DFT results

r2SCAN+rVV10 predicts that lanthanum-doped Hf0.5Zr0.5O2 in the polar Pca2_1 phase, La on 6.25% of cation sites with compensating V_O on 1.56% of O sites ((001) film at +1% biaxial strain, one quasi-random Hf15Zr15La2O63 cell) has an effective coordination of La atoms of 6.6, an average bond distance of La to its bonded neighbors of 2.401 Å, an effective coordination of Hf atoms of 6.6, an average bond distance of Hf to its bonded neighbors of 2.139 Å, an effective coordination of Zr atoms of 6.5 and an average bond distance of Zr to its bonded neighbors of 2.146 Å.

r2SCAN on r2SCAN+rVV10 geometries gives the reaction Si-O + H2O → Si-OH + H-O of one molecule with one Si-O bond in organosilicate glass (SiCOH) with CH2 as a quarter of its bridges (modelled as Si32C16O48H32) (at one 1.63 Å bond picked as typical, with the attacked Si bonded to 2 O and 2 C, and the leaving O to 2 Si at an angle of 145° to the bond) (remark: barely checked against measurements; the glass is a bond-switching model; probably about 0.2 eV too low, to judge by coupled cluster on molecules) a transition-state energy relative to the gas-phase molecule and pristine glass of 1.60 eV and an energy barrier relative to the most stable pre-reaction complex at the bond of 1.99 eV.

HSE06 predicts that a K substitutional on Al (K_Al) in aluminum nitride (AlN) (in its lowest form at each charge) (remark: not checked against measurements) has a ΔE^f (q = -2, E_F = E_v, hydrostatic, ΔV/V_0 = -1.5%) of 343 meV, a ΔE^f (q = -2, E_F = E_v, hydrostatic, ΔV/V_0 = +1.5%) of -340 meV, a formation enthalpy change of the defect in charge state -2 with -2% equibiaxial strain in the (001) plane, Fermi energy at the valence-band edge of 1054 meV, a formation enthalpy change of the defect in charge state -2 with +2% equibiaxial strain in the (001) plane, Fermi energy at the valence-band edge of -1156 meV, a formation energy at -1% strain under [100] uniaxial stress relative to the unstrained crystal, charge state -2, energetically most favourable orientation, Fermi level at the valence band maximum of 200 meV and a formation energy at +1% strain under [100] uniaxial stress relative to the unstrained crystal, charge state -2, energetically most favourable orientation, Fermi level at the valence band maximum of -209 meV.

LAK on r2SCAN geometries gives an In atom (neighbours O at 2.04, 2.08, 2.11, 2.14 and 2.19 Å; nearest metal Ga at 2.93 Å; 3.88 Å from the defect) at an O vacancy (charge +2; the missing O was bonded to 1 In and 2 Ga; nearest metals In at 2.1 Å, Ga at 2.6 Å, Ga at 2.7 Å, Ga at 2.8 Å and Zn at 3.0 Å) in amorphous InGaZnO4 (remark: such values missed their lab check, which had only other elements; a learned potential made the glass; includes a lasting rearrangement of the glass) a quadrupole coupling constant C_Q of ¹¹⁵In of 313 MHz and an EFG tensor asymmetry of 0.29.